Calculated properties

PBEsol run on Ag8P (#139) finished: compression modulus = 119 GPa
PBEsol run on V2CGe (#160) finished: compression modulus = 203 GPa; vs lab value: V2CGe (MAX phase, P63/mmc): bulk modulus = 165 GPa